First-principles data

| formula | space group | case | theory | result |
|---|---|---|---|---|
| NiScTe2 | Pmna | - | r2SCAN | bulk modulus 25 GPa |
| Sc2Mg3Sn3 | P63/mcm | (10-12) surface | r2SCAN | surface energy 0.76 J/m2 |